HSE predicts that substitutional manganese on the zinc site (MnZn) in wurtzite zinc(II) oxide (No. 186) (charge +1, spin 2, about Cs symmetry, nucleus: Zn with 4 O at 1.95 to 2.00 Å, 3.28 Å from the atom with the most spin) has a zinc-67 nuclear quadrupole coupling constant (NQCC) of 11.2 MHz, an asymmetry parameter η of 0.24, a Voronoi spin population of the atom of 0.005 electrons, a s-projected spin magnetization within the atom's PAW sphere of 0.001 electrons, a net p-electron spin within the atom's projector augmented-wave sphere of 0.002 electrons and a d contribution to the site's PAW-sphere spin magnetisation of 0.001 electrons.
r2SCAN on HSE06 geometries gives substitutional iridium on the gallium site (IrGa) in IGZO (No. 10) (Ga and Zn ordered in rows, charge +1, spin 1/2, about Cs symmetry, nucleus: Zn with 4 O at 1.95 to 2.05 Å, 3.45 Å from the atom with the most spin, mean of 2 alike) a zinc-67 nuclear quadrupole coupling constant (NQCC) of 17.0 MHz and a Voronoi spin population of the atom of 0.009 electrons.